1. ruthenium (P63/mmc), freestanding 1.71-nm-thick (0001)-oriented thin film, 8 atomic layers, with 7.9 F atoms/nm² adsorbed in an ordered layer on the top face, 300 K, current along [1-100]: r2SCAN (remark: not checked against measurements) ballistic-limit G/W (chemical potential shift Δμ = -0.2 eV) 30.3 G₀/nm, ballistic-limit G/W (chemical potential shift Δμ = -0.1 eV) 30.6 G₀/nm, ballistic-limit G/W (chemical potential shift Δμ = +0.1 eV) 30.3 G₀/nm, ballistic-limit G/W (chemical potential shift Δμ = +0.2 eV) 31.8 G₀/nm
2. Zn replacing Si at the (112)[1-10] STGB in C11b MoSi2, substituting for Si 1.1 Å from the boundary plane, one solute atom per 0.82 nm²: r2SCAN (remark: not checked against measurements) energy of the segregated solute minus that of the solute on a substitutional site in bulk MoSi2 -0.26 eV
3. insertion reaction TaBr5 + SiF2 → Ta(SiBrF2)Br4 in the gas phase: PW6B95-D3(BJ)//ωB97X-D3(BJ) (remark: the same calculation in ωB97M-V missed its lab check on transition metals' reaction enthalpies) ΔH_rxn at 298 K -116.5 kJ mol⁻¹
4. InGaZnO4 quenched into the amorphous state at 270 K ps⁻¹, Zn atom (bonded to 4 O; 3.94 Å from the defect) at an O vacancy (charge 0; the missing O was bonded to 2 Ga and 1 Zn; nearest metals Zn at 1.6 Å, Ga at 1.8 Å, Ga at 1.8 Å, Zn at 3.2 Å and In at 3.4 Å): LAK on r2SCAN geometries (remark: such values missed their lab check; a learned potential made the glass) ⁶⁷Zn quadrupole coupling C_Q (eQV_zz/h) -19.0 MHz
5. Pca2₁ ZrO2 with 18.8% Sb on cation sites, compensated by vacancies on 4.69% of O sites, stress-free, one quasi-random Zr26Sb6O61 cell, lowest unconstrained path found for polarization reversal in 32 formula units: r2SCAN+rVV10 cell volume per cation at the saddle point 34.71 Å3, calculated electronic band gap (at the transition state) 2.51 eV
6. 4H-silicon carbide, platinum-for-silicon substitution, on the hexagonal site of Si, net spin 2 μB at charge 0 and 3 μB at charge -1: HISS (remark: the spin is unsure; such values missed their lab check) ΔE_rel at q = 0, initial geometry q = -1 0.31 eV, electron–phonon coupling strength (Huang–Rhys factor) in charge state 0, from the geometry of charge state -1 4.4, ħΩ (charge 0, 0/-1 configuration coordinate) 61 meV, ΔE_rel at q = -1, initial geometry q = 0 0.34 eV, electron–phonon coupling strength (Huang–Rhys factor) in charge state -1, from the geometry of charge state 0 4.6, ħΩ (charge -1, 0/-1 configuration coordinate) 65 meV
7. hydroxylated monoclinic HfO2(-111), with 2.3 terminal OH and 2.3 bridging OH per nm², surface O atom (bonded to Hf, and to Hf of the adsorbate; accepting an H bond from O; level with the adsorbate-free surface's top heavy atom) beside the adsorbed product of the step O-H* + HfCp2Me2 → O-Hf(C5H5)2Me* + CH4, coverage 0.76 per nm²: r2SCAN on r2SCAN+rVV10 geometries (remark: the product may have lower forms) ground-state Bader charge of O -1.26 e, Q_Bader of O (final state, incl. core-hole charge) -0.77 e
8. amorphous In-Ga-Zn oxide (In:Ga:Zn = 4:2:3), O atom (bonded to 3 In and 1 Zn; 3.54 Å from the defect) at interstitial H (charge -1; as H on metal; nearest metals In at 1.8 Å, In at 2.0 Å, Ga at 2.1 Å, In at 2.6 Å and In at 3.5 Å): HSE06 on r2SCAN geometries (remark: such values missed their lab check; a learned potential made the glass; usually not the lowest form at this charge; the sign means little, as η is near 1) ¹⁷O C_Q 3.06 MHz